Computed values

1. fluorinated β-Ga2O3(010), with 11.6 F per nm², top Ga atom (originally bonded to 3 F and 2 O) carrying 3 tfac (the surface has 3 F fewer; tfac = trifluoroacetylacetonate), 1.37 nm² cell: r2SCAN+rVV10 (remark: a state may be metastable; crowded by its periodic images; the surface is metastable, as it has a lower form) Bader charge of the Ga atom 2.11 e, total Bader charge of the ligands -1.73 e, outward displacement of the Ga atom 3.07 Å, length of the Ga atom's shortest bond to the surface 1.93 Å, number of the Ga atom's remaining bonds to the surface 1
2. GaN(0001) with three F for every four top Ga atoms, top Ga atom (originally bonded to 3 N and 3 F) carrying 3 NMe2 (the surface has 3 F fewer), 1.40 nm² cell: r2SCAN+rVV10 (remark: a state may be metastable; includes a rearrangement of the surface; the polar slab has an unscreened field) Bader charge of the Ga atom 1.78 e, total Bader charge of the ligands -1.33 e, outward displacement of the Ga atom 2.49 Å, number of the Ga atom's remaining bonds to the surface 0